When UFeGeN (space group P4/nmm, no. 129) is calculated with r2SCAN, the imaginary part of the dielectric constant due to interband transitions at 0.5 eV is 34, the imaginary part of the dielectric constant due to interband transitions at 0.75 eV is 36, the imaginary part of the dielectric constant due to interband transitions at 1 eV is 29, the imaginary part of the dielectric constant due to interband transitions at 1.25 eV is 25, the imaginary part of the dielectric constant due to interband transitions at 1.5 eV is 18 and the imaginary part of the dielectric constant due to interband transitions at 2 eV is 15.
When Zr3GeN2 (space group P63/mmc) is calculated with r2SCAN, the DOS at the Fermi level is 0.30 per eV per atom.
When Pd₂AgAl₃ (space group P4/mmm, no. 123) is calculated with r2SCAN, the number of 4d electrons per palladium atom in filled states is 9.4, the mean energy of the filled palladium 4d states measured from the Fermi level is -4.26 eV, the number of 4d electrons per silver atom in filled states is 9.7, the mean energy of the filled silver 4d states measured from the Fermi level is -6.19 eV, the number of 3p electrons per aluminum atom in filled states is 2.3 and the mean energy of the filled aluminum 3p states measured from the Fermi level is -4.37 eV.
We ran r2SCAN on BiOTeSe₂ (space group P4/nmm, no. 129) and found that its reflectance at 450 nm is 48 %, its reflectance at 550 nm is 50 %, its reflectance at 633 nm is 53 % and its reflectance at 650 nm is 55 %.
When HoPtGe₂ (space group Immm, no. 71) is calculated with r2SCAN, the imaginary part of the dielectric constant due to interband transitions at 3 eV is 15 and the imaginary part of the dielectric constant due to interband transitions at 5 eV is 10.
We ran HSE06 on Cu₂V₂O₇ (space group C2/m, no. 12) and found that its calculated direct band gap is 3.53 eV.
We ran r2SCAN on La5Ru2Ge (space group I4/mcm) and found that its closest La–Ru contact distance is 2.87 Å and its closest La–Ge contact distance is 3.34 Å.
We ran r2SCAN+rVV10 on Na₂Pb₃UTe₆ (space group C2/m, no. 12) and found that its mean atomic volume is 33.1 Å3/atom.
We ran r2SCAN on Sc3ZrSb2 (space group P-4m2) and found that its ρ × λ (worst axis) is 50.5 ×10⁻¹⁶ Ω m².
We ran r2SCAN on Zr₅Ti (space group Amm2, no. 38) and found that its mean Bader charge on zirconium atoms is -0.05 e and its mean Bader charge on titanium atoms is 0.23 e.
When FeNi₂CuN (space group P4/mmm, no. 123) is calculated with r2SCAN, the unscreened Drude plasma energy is 2.25 eV, the smallest eigenvalue of the unscreened plasma frequency tensor is 1.79 eV, the energy of the lowest plasmon mode is 12.17 eV, the plasmonic quality factor −ε_1/ε_2 at 633 nm is 0.11, the opaque-surface solar absorptance α_sol is 47 % and the luminous transmittance T_lum for a 10 nm thin film is 34 %.
When La2PS (space group Pmmn) is calculated with r2SCAN+rVV10, the formation energy per atom is -2.19 eV atom⁻¹.
We ran r2SCAN on LaNi₄Zn (space group P6̄m2, no. 187) and found that its calculated bandgap energy is 0.00 eV.
We ran r2SCAN+U on LiUF₅ (space group I4₁/a, no. 88) and found that its size of the spin moment per uranium atom with spin-orbit interaction included is 1.60 μ_B and its total spin magnetic moment with spin-orbit coupling is 1.90 μB per formula unit.
When NaSr₂AcS₄ (space group P2/m, no. 10) is calculated with r2SCAN+rVV10, the closest Ac–S contact distance is 2.96 Å, the closest Na–S contact distance is 2.96 Å and the closest Sr–S contact distance is 2.99 Å.
We ran r2SCAN on YScAu₄Zn₂ (space group R3̄m, no. 166) and found that its absorption cross section per unit volume of a small sphere in water from 400 to 700 nm is 27 μm²/μm³ and its absorption cross section per unit volume of a small sphere in water from 700 to 1350 nm is 4.0 μm²/μm³.
When Sr₂YPt₄Ga₃ (space group P4̄m2, no. 115) is calculated with r2SCAN, the reflectance at 450 nm is 47 %, the reflectance at 550 nm is 46 %, the reflectance at 633 nm is 54 % and the reflectance at 650 nm is 56 %.
We ran r2SCAN shifted to the HSE06 gap on Na₂CuRhF₈ (space group P1̄, no. 2) and found that its index of refraction at 589 nm along a principal axis tilted 44° from a is 1.54, its refractive index for 589 nm light polarised at an angle of 44° to the b-axis is 1.65 and its refractive index (589 nm, 25° from c) is 1.69.
We ran r2SCAN on CaCdSiO₄ (space group Pnma, no. 62) and found that its b-axis hole mass m_h,b is 1.5 m₀, its effective hole mass along the crystallographic c axis is 3.2 m₀ and its a-axis hole effective mass is 5.5 m₀.
When HfNb₂Ru₅B₂ (space group Cmmm, no. 65) is calculated with r2SCAN, the lightness (L*) is 80, the redness (a*) is 1, the color parameter b* is -1 and the C* (CIELAB color) is 1.
We ran r2SCAN on CrMnAs (space group P6̄2m, no. 189) and found that its site-resolved magnetic moment (Cr) is 3.52 μ_B and its site-resolved magnetic moment (Mn) is -3.60 μ_B. Experimentally, CrMnAs (Cu2Sb type, P4/nmm) has an ordered moment of 0.41 μB (for Cr, M(I) site, mainly Cr) and an ordered moment of 3.14 μB (for Mn, M(II) site, mainly Mn).
We ran r2SCAN on TiPdGe (space group P63mc) and found that its number of 4p electrons per germanium atom in filled states is 3.2 and its mean energy of the filled germanium 4p states measured from the Fermi level is -3.50 eV.
We ran r2SCAN+U+rVV10 shifted to the HSE06 gap on CrF4 (space group P21/c) and found that its calculated optical absorption onset relative to E_g is 0.16 eV, its direct absorption onset at α = 10 μm⁻¹ is 4.54 eV, its α at 589 nm (direct transitions only) is 0.00 per μm and its ideal solar conversion efficiency of a 0.5 micron thick PV cell without phonon-assisted absorption is 4.8 %.
We ran HSE06 on K₂Te₃ (space group Pnma, no. 62) and found that its calculated bandgap energy is 1.26 eV.
When YMg₅Ni (space group Cmcm, no. 63) is calculated with r2SCAN, the Drude plasma energy ħΩ_p is 4.11 eV, the r.m.s. Fermi speed is 5.42 ×10⁵ m/s, the bulk resistivity × electron mean free path is 16.9 ×10⁻¹⁶ Ω m², the minimum plasma frequency is 3.22 eV, the maximum plasma frequency is 4.84 eV and the figure of merit ρλ along the optimal transport axis is 12.6 ×10⁻¹⁶ Ω m².
We ran r2SCAN+SOC on KLiAg2Cl4 (space group I222) and found that its valence-band spin splitting Δ_v is 0.00 meV, its valence-band spin-splitting coefficient α is 0.07 eV Å and its conduction-band spin splitting is 0.00 meV.
We ran r2SCAN on dolomite-type CaSn(BO₃)₂ and found that its principal EFG component V_zz at the Ca site is -2.22 ×10²¹ V/m², its electric field gradient asymmetry η at the calcium nucleus is 0.00, its unsigned quadrupole coupling constant (QCC) of Ca is 2.19 MHz, its highest zero-field quadrupole resonance frequency of the Ca nuclei is 0.470 MHz, its principal EFG component V_zz at the Sn site is -0.80 ×10²¹ V/m² and its electric field gradient asymmetry η at the tin nucleus is 0.00.
When Rh₄Pt₂Sn₂B (space group I4/mmm, no. 139) is calculated with r2SCAN, the rigidity modulus is 69.7 GPa, the elastic modulus is 189 GPa, the Poisson's ratio is 0.35, the ρ is 13.2 g/cm3, the inverse volume compressibility is 217 GPa and the universal elastic anisotropy index is 0.05.
We ran r2SCAN+rVV10 shifted to the HSE06 gap on K2PrBr5 (space group Pnma) and found that its refractive index n (λ → ∞) is 1.84, its clamped-ion dielectric permittivity ε(∞) is 3.38, its refractive index at 589 nm is 1.88, its static electronic birefringence is 0.016, its birefringence at a wavelength of 589 nm is 0.017 and its reciprocal dispersive power is 30.
When Ni₂RhPt₈ (space group P1̄, no. 2) is calculated with r2SCAN, the mean atomic volume is 14.5 Å3/atom.
We ran r2SCAN+rVV10 on C17H14O3 (space group Cmc21) and found that its mean Bader charge on carbon atoms is 0.16 e, its mean Bader charge on hydrogen atoms is 0.07 e and its mean Bader charge on oxygen atoms is -1.20 e.
When Zr3NiIrAuAl3 (space group P-6) is calculated with r2SCAN, the optical dielectric constant (real part, 633 nm) is 0.62 and the imaginary part of the relative permittivity at 633 nm is 25.